First-principles data

r²SCAN gives amorphous Hf90Al10 oxynitride with 45% N (remark: a learned potential made the glass) an ε(0) of 22.8.
r2SCAN with HSE06's shift gives glassy (SnO₂)₀.₄₀₇(Ga₂O₃)₀.₁₉₈(ZnO)₀.₃₉₅ (remark: a learned potential made the glass) a real part of the refractive index at 633 nm of 2.012.
r²SCAN predicts that glassy Zr₀.₅₄Sr₀.₄Sc₀.₀₆O₁.₁₄N₀.₂₉ (remark: a learned potential made the glass) has an ε(0) of 18.3.
r²SCAN predicts that glassy In₂O₃–ZnO–SnO₂ (33.3 mol% In₂O₃, 50.7 mol% ZnO, 16 mol% SnO₂) (remark: a learned potential made the glass) has an ε(0) of 14.5.
r2SCAN+rVV10 predicts that glassy Ta₂O₅–Nb₂O₅ (86 mol% Ta₂O₅, 14 mol% Nb₂O₅) (remark: a learned potential made the glass) has a volumetric mass density of 7.035 g/cm^3, a modulus of elasticity in tension of 87.5 GPa, an average cation coordination of 5.61, an average bond distance of 1.954 angstrom and a formation energy per atom of -3.00 eV per atom.
r2SCAN+rVV10 gives glassy (ZrO₂)₀.₅₃₄(SiO₂)₀.₃₃(Y₂O₃)₀.₁₃₆ (remark: a learned potential made the glass) a volumetric mass density of 4.537 g/cm^3, a modulus of elasticity in tension of 110 GPa, an average cation coordination of 5.66, an average bond distance of 2.079 angstrom and a formation energy per atom of -3.50 eV per atom.
r2SCAN+rVV10 predicts that amorphous Sn66Ga21Zn13 oxide (remark: a learned potential made the glass) has a volumetric mass density of 6.283 g/cm^3, a modulus of elasticity in tension of 131 GPa, an average cation coordination of 5.48, an average bond distance of 2.030 angstrom and a formation energy per atom of -1.77 eV per atom.
r2SCAN+rVV10 gives glassy Ge₂₇As₂₃Se₄₄S₆ (at.%) (remark: a learned potential made the glass) a volumetric mass density of 4.301 g/cm^3, a modulus of elasticity in tension of 21.7 GPa, an average coordination number Z of 2.76, an average bond distance of 2.406 angstrom and a formation energy per atom of -0.117 eV per atom.
r²SCAN gives glassy Sb₄₀Se₄₇S₁₃ (at.%) (remark: a learned potential made the glass) an ε(0) of 29.0.
r²SCAN gives glassy (SiO₂)₀.₇₃₄(Na₂O)₀.₁₈₃(TiO₂)₀.₀₈₃ (remark: a learned potential made the glass) an ε(0) of 5.90.
r2SCAN with HSE06's shift predicts that glassy (ZnO)₀.₆₄₄(MgO)₀.₂₂₆(Ga₂O₃)₀.₀₇₉(Al₂O₃)₀.₀₅₁ (remark: a learned potential made the glass) has a real part of the refractive index at 633 nm of 1.891.
r2SCAN with HSE06's shift gives amorphous In59Ga23Zn18 oxide (remark: a learned potential made the glass) a real part of the refractive index at 633 nm of 2.093.
r2SCAN with HSE06's shift gives glassy (HfO₂)₀.₈₁(Al₂O₃)₀.₁₉ (remark: a learned potential made the glass) a theoretical Tauc gap of 5.64 eV and a real part of the refractive index at 633 nm of 1.984.
r2SCAN+rVV10 gives glassy SnO₂–In₂O₃ (77.3 mol% SnO₂, 22.7 mol% In₂O₃) (remark: a learned potential made the glass) a volumetric mass density of 6.738 g/cm^3, a modulus of elasticity in tension of 126 GPa, an average cation coordination of 5.87, an average bond distance of 2.103 angstrom and a formation energy per atom of -1.77 eV per atom.
r2SCAN+rVV10 predicts that amorphous Si53C40H7 at 2.543 g/cm³ (remark: a learned potential made the glass) has a modulus of elasticity in tension of 205 GPa, an average bond distance of 1.982 angstrom, a formation energy per atom of 0.178 eV per atom and a pressure P of -6.4 GPa.
r2SCAN with HSE06's shift predicts that glassy Ag₁₉Ge₁₃Se₄₄S₂₄ (at.%) (remark: a learned potential made the glass) has a real part of the refractive index at 1550 nm of 2.926.
r2SCAN with HSE06's shift gives glassy As₃₆Se₅₇S₇ (at.%) (remark: a learned potential made the glass) a real part of the refractive index at 1550 nm of 2.775.
r2SCAN with HSE06's shift gives amorphous Sn75Al25 oxide (remark: a learned potential made the glass) a real part of the refractive index at 633 nm of 1.998.
a learned potential gives glassy (Al₂O₃)₀.₄₉₃(MgO)₀.₃₄₃(SiO₂)₀.₁₆₄ a volumetric mass density of 2.817 g/cm^3, an atom density of 83.57 atoms/nm³ and a mean coordination of the cations of 4.375.
r2SCAN+rVV10 gives glassy Si₀.₅₉Al₀.₄₁O₁.₁₁N₀.₄₅ (remark: a learned potential made the glass) a volumetric mass density of 2.861 g/cm^3, a modulus of elasticity in tension of 144 GPa, an average cation coordination of 4.18, an average bond distance of 1.746 angstrom and a formation energy per atom of -2.44 eV per atom.
r²SCAN predicts that glassy (SiO₂)₀.₆₅(ZrO₂)₀.₂₅(MgO)₀.₀₅(TiO₂)₀.₀₅ (remark: a learned potential made the glass) has an ε(0) of 7.89.
r2SCAN with HSE06's shift gives glassy SnO₂–ZnO (64 mol% SnO₂, 36 mol% ZnO) (remark: a learned potential made the glass) a real part of the refractive index at 633 nm of 2.076.
r2SCAN with HSE06's shift predicts that glassy As₃₄Se₆₆ (at.%) (remark: a learned potential made the glass) has a real part of the refractive index at 1550 nm of 2.768.
r2SCAN with HSE06's shift gives glassy Si₄₉S₅₁ (at.%) (remark: a learned potential made the glass) a real part of the refractive index at 1550 nm of 2.277.
r²SCAN gives glassy Hf₀.₅₂Si₀.₃₂La₀.₁₆O₁.₄N₀.₃₅ (remark: a learned potential made the glass) an ε(0) of 16.4.
r2SCAN with HSE06's shift predicts that glassy (ZnO)₀.₆₉₇(Ga₂O₃)₀.₁₂₄(HfO₂)₀.₁₈ (remark: a learned potential made the glass) has a real part of the refractive index at 633 nm of 1.986.
r²SCAN gives glassy (Al₂O₃)₀.₃₃₃(SrO)₀.₆₆₇ (remark: a learned potential made the glass) an ε(0) of 10.7.
r2SCAN+D3 gives glassy Ge₂₁Si₉Te₄₇.₆Se₂₂.₄ (at.%) (remark: a learned potential made the glass) a formation energy per atom of -0.0561 eV per atom.
r2SCAN+rVV10 predicts that glassy (Al₂O₃)₀.₃₇₆(HfO₂)₀.₄₉₆(Y₂O₃)₀.₁₂₈ (remark: a learned potential made the glass) has a volumetric mass density of 5.966 g/cm^3, a modulus of elasticity in tension of 144 GPa, an average cation coordination of 5.46, an average bond distance of 2.023 angstrom and a formation energy per atom of -3.52 eV per atom.
r2SCAN with HSE06's shift gives glassy Sb₄₉Te₂₉Se₂₂ (at.%) (remark: a learned potential made the glass) a real part of the refractive index at 1550 nm of 4.870.
r2SCAN with HSE06's shift gives glassy Si₀.₈₁Al₀.₁Ca₀.₀₉O₁.₀₇N₀.₅₃ (remark: a learned potential made the glass) a theoretical Tauc gap of 5.45 eV and a real part of the refractive index at 633 nm of 1.703.
r2SCAN with HSE06's shift gives glassy Si₁₃As₃₁Se₅₆ (at.%) (remark: a learned potential made the glass) a real part of the refractive index at 1550 nm of 2.544.